{"compound": "Au4Y3", "space_group": "R-3, no. 148", "method": "PET-OMat-S (machine-learned potential)", "atomic volume [Å³ per atom]": 22.7}